{"compound": "Ti2CN", "space_group": "I41/amd", "system": "fluorine in an interstitial position, most stable site, F takes a site of N and pushes that atom out, F next to 6 Ti and 2 C and 1 N, one N atom moved from its own site to a site of C, host C displaced off the lattice sites", "method": "r²SCAN", "vibrational energy ħω of F in the fixed host (lowest of three modes) [meV]": 35, "vibrational energy ħω of F in the fixed host (middle of three modes) [meV]": 37, "vibrational energy ħω of F in the fixed host (highest of three modes) [meV]": 47}